formula & functional & result & lab value \\
\hline
scheelite-type strontium molybdate & DFT-r2SCAN & hole mass (harmonic mean over directions) 2.469 m_e & - \\
NaCl-type potassium iodide & DFT-PBE & shear modulus (Hill average) 5.80 GPa; Young's modulus (Hill average) 14.81 GPa; elastic constant C11 25.39 GPa; elastic constant C12 3.85 GPa; elastic constant C44 3.74 GPa & shear modulus = 5.96 GPa (NaCl structure, polycrystal, 298 K, Voigt-Reuss-Hill average of single-crystal constants, from single-crystal elastic constants), Young's modulus = 14 GPa, C11 = 27.5 GPa (single crystal, 300 K), C12 = 4.5 GPa (cubic, single crystal, 300 K), C44 = 3.64 GPa (cubic, single crystal, 300 K) \\